1. BaNb2O6 (barium niobium oxide) (Cm): DFT (r2SCAN) crystallographic density Dx 5.35 g cm⁻³, energy above the convex hull of competing phases 60 meV per atom, energy of cohesion 6.61 eV atom⁻¹ [observed: BaNb2O6 (orthorhombic): density = 5.44 g/cm³ (298 K)]
2. KGaO2 (I-42d): DFT (r2SCAN) crystallographic density Dx 3.88 g cm⁻³, energy above the convex hull of competing phases -125 meV per atom, energy of cohesion 4.36 eV atom⁻¹ [observed: KGaO2 (Pbca): density = 3.78 g/cm³]
3. Li2HgSiSe4 (I-42m): r²SCAN+rVV10 crystallographic density Dx 4.90 g cm⁻³, energy above the convex hull of competing phases 13 meV per atom, energy of cohesion 3.26 eV atom⁻¹
4. Li-Sc-Ni-Ga compound LiScNiGa (F-43m): DFT (r2SCAN) crystallographic density Dx 5.29 g cm⁻³, energy above the convex hull of competing phases 26 meV per atom, energy of cohesion 3.76 eV atom⁻¹, electronic DOS g(EF) 0.82 per eV per atom
5. LiBa3CeMgCd4As7 (R3m): DFT (r2SCAN) crystallographic density Dx 5.62 g cm⁻³, energy above the convex hull of competing phases 16 meV per atom, energy of cohesion 3.21 eV atom⁻¹
6. PtGa2Te4 (platinum gallium telluride) (P-3m1): HSE06+D3 crystallographic density Dx 7.74 g cm⁻³, energy above the convex hull of competing phases 60 meV per atom
7. MgNiPt2O6 (magnesium nickel platinum oxide) (R3): r²SCAN+U crystallographic density Dx 8.86 g cm⁻³, energy above the convex hull of competing phases 13 meV per atom
8. MgGa2SiAs4 (I-4): r²SCAN+rVV10 crystallographic density Dx 4.46 g cm⁻³, energy above the convex hull of competing phases 38 meV per atom, energy of cohesion 3.50 eV atom⁻¹
9. Ca3In4O8 (calcium indium oxide) (I4/mmm): DFT (r2SCAN) crystallographic density Dx 5.60 g cm⁻³, energy above the convex hull of competing phases 300 meV per atom, energy of cohesion 4.61 eV atom⁻¹, electronic DOS g(EF) 0.13 per eV per atom
10. Ba2Ti3O8 (barium titanium oxide) (C2/m): DFT (r2SCAN) crystallographic density Dx 4.83 g cm⁻³, energy above the convex hull of competing phases 77 meV per atom, energy of cohesion 6.47 eV atom⁻¹ [observed: Ba2Ti3O8 (phase not stated): density = 5.91 g/cm³]
11. LaGd2AcCu2TiO10 (P2_1): r²SCAN+U crystallographic density Dx 7.79 g cm⁻³